Computed values

At the rev-vdW-DF2//r2SCAN+rVV10 level, the reaction N-InMe2* + N2H4 → N-InMe(NHNH2)* + CH4 (co-reactant's ligand exchange; following N-H* + InMe3 → N-InMe2* + CH4; the grafted In is bonded to one N and two NH2 of the surface) on β-Si3N4(0001) with NH2 at 6.0 × 10¹⁴ cm⁻² and NH at 6.0 × 10¹⁴ cm⁻² (computational cell spanning 1.50 nm^2) (remark: r2SCAN+rVV10 missed its lab check on barriers; other bonds change too) shows a ΔE‡ relative to the adsorbed reactants of 1.51 eV.
According to LAK on r2SCAN geometries, AlN (P63mc) with Te on 2.78% of the N sites (1.3×10²¹ cm⁻³) (periodic array of neutral dopants, at the undoped r2SCAN lattice, site symmetry m, no spin-orbit coupling) (remark: not checked against measurements; the valence band edge is ill-defined) has a computed mean energy of the minority-spin Te p level in the gap above the valence band edge of 0.61 eV, a computed bottom of the minority-spin Te p level in the gap above the valence band edge of 0.36 eV, a computed maximum energy of the minority-spin Te p-derived gap states above the VBM of 1.08 eV, a fractional occupation of the minority-spin Te p level within the gap of 100 % and a Te weight of the minority-spin Te p gap level of 40 %.
According to HSE, Os on the Ti site in rutile (TiO2) (charge +3, spin 1/2, about D2h symmetry, nucleus: O with 1 Os at 1.88 Å and 2 Ti at 2.07 to 2.09 Å, 1.88 Å from the atom with the most spin, mean of 4 alike) has a p-projected spin magnetization within the atom's PAW sphere of 0.053 electrons.
At the r²SCAN level, Cl-doped MgZnO2 (Pmc2₁) with 1.56% of the O sites replaced by Cl (6.6×10²⁰ cm⁻³) (ordered alloy, periodic array of neutral dopants, site beside 2 Mg and 2 Zn, at the undoped r2SCAN lattice, site symmetry m, no spin-orbit coupling) (remark: not checked against measurements; another form is close in energy, and other methods may prefer it) shows a relative band velocity at EF (doped/undoped, with the dopant-array band-folding correction) of 0.99, a spectral weight of the band crossing EF after unfolding of 98 %, a Cl band character at EF of 0.8 % and a projected weight of the undoped band on the atom to be replaced, at the Fermi surface of 1.0 %.
At the optB88-vdW//rev-vdW-DF2 level, Al(CH3CH(CH2)CH3)2Cp on the Al-terminated Ni2Al3(10-11) slab (remark: the same calculation in rev-vdW-DF2 missed its lab check; an adsorbate's ring lies on the surface, and has nearly left its metal) shows a formation energy relative to gas-phase Al(CH3CH(CH2)CH3)2Cp of -2.16 eV and an E_form (ref. Al(s), CH4(g), H2(g)) of 8.50 eV.
According to rev-vdW-DF2, an ordered monolayer of the amine C12H27N (R-NH2 → RNH2*, R = dodecyl) on bare CoSi2(111), ending in a Si-Co-Si trilayer (5.47 × 10¹⁴ molecules/cm², 2 per cell) (remark: this kind of calculation missed its lab check; not every molecule is bonded to the surface) has a d_SAM (top uncoated-surface atom to top adsorbate atom, excl. H) of 14.7 angstrom.
At the r2SCAN + T-matrix level, Sr on the Ga site in wurtzite GaN [P6_3mc, #186] (q = -1) (remark: not checked against measurements; the defect's scattering is probably a little low; a charged defect's resonance can depend on the cell's size) shows a lowest resonant phonon-scattering frequency, sharp or broad, from the scattering phase shifts of 2.8 THz.
According to HSE, a C interstitial defect paired with substitutional In in diamond cubic Si (overall spin moment 1 μB when the defect charge is 0, 0 μB when it is -1) (remark: such values missed their lab check) has a luminescence band width at 0 K for capture of an electron by the defect with charge 0 of 0.13 eV and a free-to-bound emission linewidth at 0 K (hole capture in charge state -1) of 0.13 eV.
According to HSE06 on r2SCAN+rVV10 geometries, Y,Nb co-doped antipolar orthorhombic Pbca HfO2 with 6.25% Y and 6.25% Nb on the cation sites (coherent with the (001) plane of the polar phase at +2% biaxial strain, in its own most stable orientation, one SQS supercell (Hf28Y2Nb2O64)) (remark: not checked against measurements) has a ΔE_HOMO relative to the polar Pca2_1 film, aligned at the anions of -0.05 eV and an E_CBM − E_CBM(polar Pca21 film), aligned at the anions of -0.14 eV.
According to PBEsol on HSE06 geometries, a vacancy on the N sublattice paired with a B antisite on the N site in hexagonal BN (at the measured lattice, charge 0, spin 1/2, about Cs symmetry, nucleus: N with 3 B at 1.44 to 1.45 Å, 3.59 Å from the atom with the most spin, mean of 2 alike) has an isotropic ¹⁴N hfcc of 2.21 MHz, a ¹⁴N anisotropic hyperfine constant b (A∥ = a + 2b) of 0.78 MHz, an e²Qq/h (¹⁴N) of 0.15 MHz and a net unpaired spin inside the atomic Voronoi polyhedron of 0.017 electrons.
At the harmonic transition-state theory on rev-vdW-DF2 level, the reaction Ni(dmap)2* + O* → Ni(CH3N(CH3)CH2C(CH3)O)(dmap)* + OH* on Ni(111) (dmap: 1-dimethylamino-2-propoxide) (remark: this method missed its lab check on barriers) shows a lg(k_rev/s⁻¹) at 300 °C, site-normalised, unit coverages of 1.6.
At the RPBE//rev-vdW-DF2 level, the reaction Al(hfac)I* → Al(hfac)* + I* on Al/Cu-terminated η2-CuAl(001) (axes b < c < a) (hfac: hexafluoroacetylacetonate) (remark: this method puts whole depositions too far uphill) shows a reaction energy with each species adsorbed separately of 0.41 eV.
At the ωB97X-D3(BJ) level, GeCl4 + CH3SH → GeCl3SCH3 + HCl (gas-phase protonolysis) shows a molar activation entropy from infinitely separated reactants along the singlet reaction path at 1 bar and 298 K of -155.0 J/(mol K) and a zero-point energy of the singlet transition state relative to the separated reactants of -2.6 kJ/mol.
At the r²SCAN level, an ordered alloy with Ru on 1 of 16 Cu sites in Cu [Fm-3m] (neutral Cu15Ru cell of symmetry Im-3m, in tension along [110], other stresses relaxed) (remark: run without spin, though a magnetic state lies lower at the highest stress) shows a transverse strain along [001] at 10% tensile strain of -11.6 %.
At the PBEsol ΔSCF on HSE06 geometries level, an O atom (bonded to 2 Si at 1.63 to 1.64 Å with an angle of 127°; 2.4 Å from the defect's centre; 2.3 Å into the amorphous SiO2 from the interface at the C face (000-1) of 4H-SiC) at an O vacancy (charge 0; 1.5 Å into the amorphous SiO2 from the interface at the C face (000-1) of 4H-SiC) in a stack of nitrided SiO2 on the (0001) and (000-1) faces of 4H-SiC (remark: atoms' shifts narrowly missed their lab check; one small model of the interface) shows a ΔEB(O 1s) referenced to the average line position inside the a-SiO2 layer without the defect of -0.41 eV, an initial-state contribution to the O 1s core-level shift relative to the mean line position inside defect-free amorphous SiO2 of 0.14 eV and a final-state term in ΔEB(O 1s), taking the interior mean of the defect-free amorphous SiO2 as zero of -0.55 eV.
According to LAK on r2SCAN geometries, an In atom (bonded to 6 O; 2.65 Å from the defect) at an O vacancy holding two H (charge +2; as one H on metal and a hydroxyl; the missing O was bonded to 1 In and 2 Ga; nearest metals Ga at 2.0 Å, Ga at 2.1 Å, In at 2.4 Å, In at 3.0 Å and Ga at 3.7 Å) in amorphous In-Ga oxide (In:Ga = 2:1) (remark: such values missed their lab check, which had only other elements; a learned potential made the glass) has a ¹¹⁵In NQCC (C_Q) of 252 MHz.
At the HISS level, a H interstitial defect paired with Ga on the Al site in alpha-Al2O3 (overall spin moment 1 μB when the defect charge is -2, 0 μB when it is -3, metastable arrangement when it is -3) (remark: the pair isn't bound at some charges; this method missed its lab check) shows a (2-/3-) level relative to the valence band maximum of 8.82 eV and a (2-/3-) level's depth below the conduction band minimum of 0.62 eV.
At the r2SCAN with HSE06 band edges level, a Ta interstitial defect in Al7BN8 [Cm, #8] (alloy with ordered site occupancies, growth conditions best suited to forming the defect, μ_Ta − μ_Ta(elemental) = -0.86 eV) (remark: a lower state may be missing; the host itself is unstable; the chemical potentials are unsure; not checked against measurements) shows a ΔEf(q = +1) with the Fermi energy at the VBM of 2.34 eV, a ΔEf(q = 0) with the Fermi energy at the VBM of 5.21 eV, a ΔEf(q = -1) with the Fermi energy at the VBM of 8.35 eV and a ΔEf(q = -2) with the Fermi energy at the VBM of 13.42 eV.
At the G0W0@ωB97X-D3(BJ)//ωB97X-D3(BJ) level, gaseous Hdmamp (name: 1-dimethylamino-2-methyl-2-propanol) shows a binding energy of occupied level 1 counted down from the HOMO, degenerate levels counted once of 8.8 eV, a binding energy of occupied level 2 counted down from the HOMO, degenerate levels counted once of 10.2 eV, a binding energy of occupied level 3 counted down from the HOMO, degenerate levels counted once of 11.4 eV, a binding energy of occupied level 4 counted down from the HOMO, degenerate levels counted once of 12.3 eV, a binding energy of occupied level 5 counted down from the HOMO, degenerate levels counted once of 12.8 eV and a binding energy of occupied level 6 counted down from the HOMO, degenerate levels counted once of 13.4 eV.
According to HSE, C_O-H complex near the a-Al2O3/a-InGa3Zn2O8 interface (distance from interface 1 into the amorphous InGa3Zn2O8: 5.9 Å) (remark: one site in one model) has a net spin magnetic moment in charge state +3 of 0.00 μ_B.
At the LDA on r2SCAN+rVV10 geometries level, an unsupported 7-cation-layer slab model of the (0001) surface of α-Al2O3 (corundum, R-3c) (hkl referred to a 4.8×4.8×13.0 Å cell, p(2×2) surface cell, clean surfaces, 1 Sc substituting Al per 78 Å², dopants at the film centre) (remark: not checked against measurements) shows a solution energy (taking up bixbyite Sc2O3 and giving off corundum) of 0.872 eV per Sc and a doping-induced change in vacuum-level offset (absolute value) of 0.15 eV.
According to rev-vdW-DF2//r2SCAN+rVV10, the reaction HF(g) → F(surface) + 1/2 H2(g) on Ir(100) surface carrying 27.2 adsorbed fluorine atoms per nm², with no termination before adsorption (in-plane supercell area: 1.18 nm2) (remark: r2SCAN+rVV10 missed its lab check; a rebuilt layer, which a real surface needn't reach) has a mean ΔE_rxn from zero up to this coverage of 0.66 eV.
At the r2SCAN ΔSCF on r2SCAN+rVV10 geometries level, a C atom (in a molecule with no bond to the surface; bonded to N and 3 C) of intact adsorbed tBuNHNH2 on α-cristobalite SiO2(101) with 4.9 single silanols per nm² (coverage 0.61 per nm²) (remark: its lab check passed, but had no case like this) shows an EB(C 1s) (adsorbate-free surface E_vac = 0, calibrated to one experimental line) of 292.05 eV.
According to harmonic transition-state theory on RPBE//rev-vdW-DF2, the elementary step Ni(CH2CHCH2)2* → Ni(CH2CHCH2)(CH2CHCH)* + H* on NiAl(110) (Al/Ni termination, CH3CH(CH2)CH3 precoverage 2.1 nm⁻²) (periodic surface cell of 0.94 square nanometres) (remark: may be too fast, as any rise to the separated fragments isn't counted) has a log10 γ (reaction probability per gas-phase collision with the surface, no blocking by the layer, 300 °C) of -19.2.